First-principles data

DFT-PBE predicts that Al4P3N (P-43m) has a mean electron mass of 0.22 m_e.
DFT-PBE predicts that KScHf2O6 (Amm2) (at 10 GPa) (remark: doubtful) has a mean electron mass of 2.74 m_e.
GLLB-SC predicts that orthorhombic BaPbO3 (-0.5% uniaxial strain along [100]) has a mean electron mass of 0.40 m_e.
DFT (LDA) predicts that GeSi7 (R3m) (-1% biaxial strain in the (0001) plane) has a mean electron mass of 0.27 m_e.
WC gives cubic SrSnO3 (at 8 GPa) a mean electron mass of 0.19 m_e.
PBEsol+D3(BJ) predicts that Ga2TeSe (P-3m1) (remark: doubtful: the gap is so narrow that the bands may be inverted) has a mean electron mass of 0.28 m_e.
DFT-PBE predicts that Sc4InN5 (R-3m) has a mean electron mass of 0.39 m_e.
DFT-PBEsol gives La2CrO6 (I-42m) (remark: doubtful) a mean electron mass of 1.40 m_e.